formula  space group  system  functional  remark  result
gas-phase electron-impact dissociative ionization ZrS + e⁻ → Zr⁺ + S + 2e⁻  -  -  ωB97M-V//ωB97X-D3(BJ)  not checked against measurements; a ground state's spin is unsure; spin-contaminated; an atom's spin-orbit lowering may be too small  reaction threshold energy from thermochemistry at 0 K 12.01 eV
(0001) surface of β-Si₃N₄ covered by 6.0 NH₂ and 6.0 NH per nm²  -  reaction N-Hf(NH2)(NMe2)2* + NH3 → N-Hf(NH2)2(NMe2)* + HNMe2 (co-reactant's ligand exchange; following N-H* + Hf(NMe2)4 → N-Hf(NMe2)3* + HNMe2 and then N-Hf(NMe2)3* + NH3 → N-Hf(NH2)(NMe2)2* + HNMe2; the grafted Hf is bonded to one NH and one NH2 of the surface), A = 1.50 nm² per surface cell  transition-state theory on ωB97M-V//r2SCAN+rVV10  r2SCAN+rVV10 missed its lab check on barriers; the products lie above the transition state  log10 of the rate in s⁻¹ per unoccupied site for gas-phase reactant at 1 Torr crossing the barrier at 100 °C -2.1; log10 of the rate in s⁻¹ per unoccupied site for gas-phase reactant at 1 Torr crossing the barrier at 200 °C -1.2; log10 of the rate in s⁻¹ per unoccupied site for gas-phase reactant at 1 Torr crossing the barrier at 300 °C -0.6; log10 of the rate in s⁻¹ per unoccupied site for gas-phase reactant at 1 Torr crossing the barrier at 400 °C -0.1; log10 of the rate constant in s⁻¹ from the adsorbed state at 100 °C 2.4; log10 of the rate constant in s⁻¹ from the adsorbed state at 200 °C 4.7
gaseous SnCl4(OMe2)  -  name: tetrachloro(dimethyl ether)tin  ωB97X-D3(BJ)  -  shortest Sn–Cl bond length (central atom to ligand) 2.293 Å; maximum Sn–Cl distance (central atom to ligand) 2.314 Å; r(Sn-O) 2.447 Å; smallest Cl–Sn–Cl bond angle 98 degrees; maximum Cl–Sn–Cl valence angle 119 degrees; minimum bond angle θ(Cl–Sn–O) 79 degrees
isolated C⁰–Xe⁰ atom pair  -  lowest-lying state found, classical elastic scattering, repulsive part of the interaction, vs. relative kinetic energy  scalar-relativistic LDA  not checked against measurements  momentum transfer cross-section σ_mt at a collision energy of 100 eV 3.14 Å²; momentum transfer cross-section σ_mt at a collision energy of 300 eV 1.74 Å²; momentum transfer cross-section σ_mt at a collision energy of 1000 eV 0.807 Å²; momentum transfer cross-section σ_mt at a collision energy of 3000 eV 0.347 Å²
gaseous Ti(SH)2⁻  -  doublet, anion of: bis(sulfanyl)titanium  ωB97X-D3(BJ)  a ground state's spin is unsure  zero-point energy E_ZP 0.429 eV; lowest vibrational frequency in the harmonic approximation 84 cm^-1; ω_max (harmonic) 2424 cm^-1
bare TiN(100)  -  reaction Ru(EtCp)2 → C14H17Ru* + H* (by C-H scission, on the surface's metal atoms; Ru(EtCp)2 = bis(ethylcyclopentadienyl)ruthenium) at a full inhibitor layer of trimethoxy(propyl)silane (bound by Si(nPr)(OMe)3 → SiC5H13O2* + CH3O*; 1.7 per nm²), 1.78 nm² cell  r2SCAN+rVV10  not checked against measurements; from a constrained structure, not a true saddle; other bonds change too  transition-state energy relative to the separated reactants 1.47 eV; ΔE_TS, inhibited minus uninhibited surface, each at its best site 1.14 eV
GeSi₃  P-4m2, tetragonal  point defect Niᵢ, alloy with ordered site occupancies  HSE06  this charge state isn't settled  nearest-neighbor Ni-Si distance (charge state +1) 2.28 Å
reaction Pt(MeCp)* → Pt(cyclo[C(CH2)CHCHCHCH])* + H* on Si-terminated PtSi(011) (axes b < a < c)  -  -  RPBE//rev-vdW-DF2  this method puts whole depositions too far uphill  energy of reaction with all species adsorbed separately -0.75 eV
encounter complex in the gas-phase addition reaction of RuOF₄ with CH₃OH yielding Ru(CH₃O)(OH)F₄  -  spin-zero state  r2SCAN-D4//ωB97X-D3(BJ)  not checked against measurements  enthalpy relative to the separated reactants at 298 K -55.6 kJ mol⁻¹
the aqueous cleavage of the Si-Si bond of SiH2(OH)-SiH2OH (a cluster model of silicon) by HF  -  3 further explicit waters, etchant at 1 mol/L, associative path  PBE0-D3(BJ)/SMD//B3LYP-D4  this method missed its lab check; the change with temperature is unreliable  log10 k (Eyring, per bond, k in s⁻¹, 80 °C, 1 M etchant) 0.6
Ga/Ta co-doped tetragonal Hf₀.₅Zr₀.₅O₂ (P42/nmc) with 6.25% Ga and 6.25% Ta on the cation sites  -  fully relaxed, single Hf₁₄Zr₁₄Ga₂Ta₂O₆₄ SQS  HSE06  not checked against measurements; the tetragonal cell is distorted, and is tetragonal only on average  minimum pseudocubic lattice parameter 5.062 Å; intermediate pseudocubic lattice constant 5.094 Å; longest pseudocubic lattice parameter 5.255 Å
polar orthorhombic (Pca21) ZrO2 with Y on 6.25% of the cation sites and Ta on 6.25% of the cation sites  -  clamped to the polar phase's (001) plane at 0% biaxial strain, in its own lowest orientation, one quasi-random Zr28Y2Ta2O64 cell  LDA  not checked against measurements  energy difference from the polar Pca2_1 film, E − E_film(Pca2_1) 0.0 meV per formula unit
GaN, layered hexagonal, buckling suppressed by constraint, cation-site dopants Zn (25%) and Zr (25%)  -  fully relaxed, single Ga₂₄Zn₁₂Zr₁₂N₄₈ SQS  PBEsol  not checked against measurements  E − E_wz 174.6 meV per formula unit
gas-phase reaction WF5(NCO) → WF5 + NCO  -  -  ωB97M(2)//PBE0-D3(BJ)  not checked against measurements  bond dissociation energy at 298 K (as an enthalpy) 364.9 kJ mol⁻¹
the gas-phase dissociation PtBr(CO)2⁻ → PtBr(CO)⁻ + CO  -  -  ωB97M-V//ωB97X-D3(BJ)  not checked against measurements  dissociation energy (T = 0 K) 0.57 eV
interstitial O in non-crystalline In-Zn oxide of metal ratio In:Zn = 1:2  -  -  HSE06 (relaxed in HSE06)  a learned potential made the glass; not checked against measurements, and a related check on crystals missed  standard deviation over sites of the effective correlation energy U 0.44 eV
bare C54-TiSi2(001)  -  surface Ti atom (bonded to H and 7 Si, and to C and Al of the adsorbate; 0.1 Å above the adsorbate-free surface's top heavy atom) beside intact adsorbed AlMe2Cl, coverage 0.64 per nm²  RPBE ΔSCF on r2SCAN+rVV10 geometries  its lab check passed, but had no case like this; the thin slab distorts; the surface is metastable, as it has a lower form; at best metastable, as a reacted form is lower  ΔBE(Ti 2p3/2) vs. the substrate peak 0.65 eV
the Σ11 (332)[1-10] symmetric tilt grain boundary in rock-salt ZrN  -  -  PBEsol  not checked against measurements; a lower structure may exist  interfacial energy of the grain boundary 2.226 J/m2
Al-terminated CsCl-type NiAl(100) with an ordered adlayer of one O atom per primitive surface cell  -  (1×1) surface cell  r²SCAN  not checked against measurements; the layer's order was imposed; the layer has no moiré or disorder to scatter from  probability of electron reflection into another band 0.12
near-interfacial V_O defect with one N atom added, a-Al₂O₃ on a-InGaZnO₄  -  2.5 angstroms inside the InGaZnO₄ (amorphous) from interface 2  r²SCAN  one site in one model; the glass itself may hold the carrier; includes a wider rearrangement of the stack; an unsure charge correction; the same calculation in HSE06 missed its lab check  ε(+3/+2) − E_VBM, a-InGaZnO₄ 0.71 eV
otherwise H-covered Si(001)-2×1  -  reaction Si3H8(g) → Si2H5* + SiH3* (dissociative adsorption) at the two atoms of one dimer (bare Ge and bare Ge), 2.36 nm² cell  RPBE//r2SCAN+rVV10  not checked against measurements  reactant adsorption energy (negative if bound) 0.21 eV; reaction energy relative to the separated reactants -1.25 eV
an adlayer of (CH3)3CN on Si-terminated NbSi2(10-12)  -  2.05 nm² cell  rev-vdW-DF2  -  work function at a coverage of 0.5 per nm² 4.67 eV; average Bader charge per adsorbate at a coverage of 0.5 nm⁻² -1.29 e; work function at a coverage of 1.0 per nm² 4.27 eV; average Bader charge per adsorbate at a coverage of 1.0 nm⁻² -1.45 e; work function at a coverage of 1.5 per nm² 4.08 eV; average Bader charge per adsorbate at a coverage of 1.5 nm⁻² -1.36 e
gaseous IrHCl  -  name: chlorohydridoiridium  B2GP-PLYP-D3(BJ)//ωB97X-D3(BJ)  not checked against measurements  vertical ionization energy 9.19 eV; IE_ad 9.05 eV; EA_ad 2.70 eV; vertical detachment energy (VDE) of the anion 3.10 eV
isolated Ca⁰–V⁰ atom pair  -  lowest-energy spin-unrestricted solution found  scalar-relativistic r2SCAN  -  2M_S at R = 1.8 Å 5